Calculated properties

Si on C's site near the interface of nitrided SiO2 on the polar faces of 4H-SiC (0.7 Å into the 4H-SiC from interface 1, the Si face, (0001), of 4H-SiC against nitrided SiO2, at a site bonded to 4 Si) was studied in DFT-HSE06 (remark: one site in one model), where its net spin moment (charge state 0) equals 0.00 μB, its length of the Si atom's shortest bond, to C (charge state 0) equals 1.892 Å and its intrinsic atomic orbital (IAO) charge of the Si atom (charge state 0) equals 0.78 e.